Task: estimate the r2SCAN+rVV10 result for the (010) CN<sub>2</sub>NbZr<sub>2</sub> surface (space group Imm2) (9.0 Å film).
Answer: work function 2.7 eV

Task: estimate the DFT-PBE result for Al<sub>3</sub>B<sub>2</sub>GaN<sub>6</sub> (space group P31m).
Answer: volume 9 Å³/atom